Computed values

Compound, Space group, Case, Theory, M_tot per cell [μB], Largest local magnetic moment (spin contribution) [μB]
PbRb₂Te₂, #72, "neutral vacant Pb site (VPb), supercell of 30 atoms", DFT (r2SCAN), 2, 0.158